| Formula | Space group | Method | Electron-phonon interaction constant lambda | Electron mean free path (EMFP) at 300 K [nm] |
|---|---|---|---|---|
| Ta2NbRu | Fm-3m | GGA-PBEsol | 0.272 | 11.32 |